DFT results

compound	space group	case	functional	maximum long-time d-shell magnetic moment in the paramagnetic phase [μ_B]	largest equal-time local magnetic moment of any d shell [μ_B]
RhPtNiGa	F-43m	Ru substituting for Pt, 1 in 8	PBEsol+DMFT	0.608	1.529